First-principles data

- Mo6AlSi in P4/mmm: PBEsol (remark: doubtful: the cell is unstable against strain in DFT) elastic constant C$_{11}$ 208.3 GPa, elastic constant C$_{12}$ 283.0 GPa, elastic constant C$_{13}$ 225.8 GPa, elastic constant C$_{33}$ 268.8 GPa, elastic constant C$_{44}$ 59.75 GPa
- FeH$_3$ (iron trihydride) in No. 221: r2SCAN density of electronic states g(E) within roughly 0.2 eV on either side of the Fermi level 0.434 states/eV per atom, mean Fermi speed 3.567 10⁵ m/s, spin polarization near the Fermi level -79.25 %, Voigt–Reuss–Hill shear modulus 146.3 GPa, Hill-averaged Young's modulus 360.2 GPa, elastic constant C$_{11}$ 459.1 GPa
- Al1 Ba1 Br6 in No. 225, pressure: 3 GPa: r2SCAN density of electronic states g(E) within roughly 0.2 eV on either side of the Fermi level 1.115 states/eV per atom
- MnNiZn2 in I4/mmm, at 3 GPa: SevenNet-l3i5 (machine-learned potential) compression modulus 154 GPa
- Cr5 Mo2 in No. 139: r2SCAN (remark: doubtful: the reference from which the result counts may be unsound) E$_f$ 0.30 eV atom⁻¹
- N5 Sc4 Zr1 in No. 87, +0.5% isotropic strain within the (100) plane: r²SCAN+SOC calculated band gap E$_g$ 0.00 eV
- N1 V1 Zr3 in No. 12: r2SCAN density of electronic states g(E) within roughly 0.2 eV on either side of the Fermi level 0.766 states/eV per atom
- Al1 Au1 Se2 in No. 160: r2SCAN E$_f$ -0.43 eV atom⁻¹